DFT results

r2SCAN+U gives the (110) surface of GeV2O4F2 (space group Pnma) (ending in O over V) a moment within spheres of topmost atoms (V) of 1.49 μB.